First-principles data

| compound | system | functional | remark | solution energy (relative to the free gas, negative if bound) [eV] |
|---|---|---|---|---|
| amorphous Ta2O5 network | one He atom, min.-energy site, 1 cell, d(center–nearest atom) = 2.62 Å in pristine glass, min. contact d(He···O) = 2.65 Å | rev-vdW-DF2 on r²SCAN+rVV10 geometries | not checked against measurements; a learned potential made the glass | -0.01 |